First-principles data

Within r²SCAN, KSrYWO₆ [#216] is found to have a volume of 14.2 Å^3/atom. LiRuAs [#129] was studied in r²SCAN, where its volume equals 16.4 Å^3/atom.